Calculated properties

Compound, Space group, System, Method, Remark, Result, lab value
(110)-oriented Heusler Co2FeGe surface, -, d_slab = 6.0 Å, DFT (LDA), -, work function 4.86 eV, -
MoSi4C5, "P3m1, No. 156", "B replacing Si (B_Si) (site 4 of 4), on 1 of 16 sublattice sites", DFT-r2SCAN, -, a 3.083 Å; cell length c 12.99 Å; avg. dopant–NN distance (4 neighbors) 1.758 Å; volumetric strain based on volume per atom -1.640 %, -
AgInI4, "P2/m, No. 10", "sheet, 1-layer-thick film", DFT-HSE06, -, calculated Eg 1.65 eV, -
Ni2GaBi, Pmn21, "(100) surface, 8.1 Å film", DFT-PBE, -, surface energy per unit area 0.94 J/m2, -
(100)-oriented GaAlN2 surface, "P-4m2, No. 115", d_slab = 11.0 Å, SevenNet-0 (machine-learned potential), -, surface energy per unit area 1.92 J/m2, -
V2AlB2, "Cmmm, No. 65", -, MACE-MPA-0 (machine-learned potential), -, cell volume per atom 10.2 Å³/atom, -
Mo2S2SeTe, "P3m1, No. 156", -, PBE0, -, calculated maximum gap around the Fermi energy 1.579 eV; calculated electronic gap between occupied and empty levels 1.579 eV, -
(11-20)-oriented Ta2Nb2CN3 surface, "P3m1, No. 156", d_slab = 6.0 Å, DFT-PBE, -, average DOS within approximately ±0.2 eV of the Fermi level 0.567 states/eV per atom, -
HfZrZn2, "P4mm, No. 99", -, MACE-MPA-0 (machine-learned potential), -, ΔHf -0.16 eV per atom, -
(001)-oriented W2MoSi6 surface, "C222, No. 21", d_slab = 19.8 Å, DFT-PBE, -, work function 4.25 eV, -
Bi3SbS2Te3Se, Cm, -, rev-vdW-DF2, -, energy relative to the composition-weighted average of Bi3SbS2Te4 and Bi3SbS2Se4 in their Cm forms 7.931 meV/atom, -
SiO2, C2, "Al substituting for Si (site 2 of 3), 1 in 8", DFT-PBE, doubtful, energy of substitution 2.50 eV, -
BP, P63/mmc, "sheet, 1 layer", DFT (LDA), -, EA 4.46 eV, -
Pd4AuAgSn4, "Pm, No. 6", "Sb replacing Sn (Sb_Sn) (site 3 of 4), 25% Sb doping", DFT-PBE, -, average DOS within approximately ±0.4 eV of the Fermi level 0.330 states/eV per atom, -
YOCl (yttrium oxychloride), "P4/nmm, No. 129", "(101) facet, d_slab = 6.6 Å", DFT-PBE, doubtful: it includes the strain energy of another functional's geometry, surface energy per unit area 0.48 J/m2, -
W4Se7Te, "Pm, No. 6", "Bi replacing W (Bi_W) (site 3 of 4), 12.5% Bi doping", PBE+D3(BJ), -, calculated electronic gap between occupied and empty levels 0.000 eV, -
CdZn2Se3, P3m1, "neutral Cd vacancy (site 1 of 2), 48-atom cell", r²SCAN+D3(BJ)-ATM, doubtful, net μ_spin per cell 0.222 μ_B; maximum local spin moment 0.016 μ_B, -
SnPS3, "R-3, No. 148", -, rev-vdW-DF2, -, a 6.598 Å; cell length c 19.11 Å; calculated density 3.401 g cm⁻³; avg. NN distance rNN 2.227 Å; average interlayer spacing 6.370 Å, SnPS3 (Pc): density = 3.56 g/cm³
(100)-oriented BiTaTe4 surface, "Pmn2_1, No. 31", d_slab = 7.8 Å, DFT-PBEsol, -, avg. NN distance rNN 2.707 Å; z_max − z_min of the slab's atomic positions 7.740 Å; minimum nearest-neighbour distance 2.586 Å, -
(001)-oriented Ta2NbC3 surface, "Immm, No. 71", d_slab = 19.0 Å, RPBE, -, work function 3.74 eV, -
(010)-oriented Ge5STe4 surface, "Cm, No. 8", d_slab = 6.2 Å, DFT-PBE, -, surface energy per unit area 0.31 J/m2, -
CoCuSn2, P-3m1, -, DFT-PBEsol, -, single-crystal elastic constant C13 81.44 GPa; single-crystal elastic constant C33 192.3 GPa; single-crystal elastic constant C44 69.97 GPa; VRH Poisson's ratio 0.318; polycrystalline longitudinal sound velocity 4.543 km s⁻¹; polycrystalline transverse sound velocity 2.349 km s⁻¹, -
Sn3GeO8, "Immm, No. 71", -, DFT-PBE, -, a 6.320 Å; unit cell dimension b 6.714 Å; cell length c 6.731 Å, -
ZnCdHg2S4, P-42m, -, optB88-vdW, doubtful: the gap is so narrow that the bands may be inverted, orientationally averaged effective hole mass (harmonic average) 0.104 m_0, -